MgGa2SSe3 [P1] by HSE06 => mean electron mass 0.22 electron masses
MgZnZr2P4O16 [C2/m] by PBEsol => mean electron mass 1.61 electron masses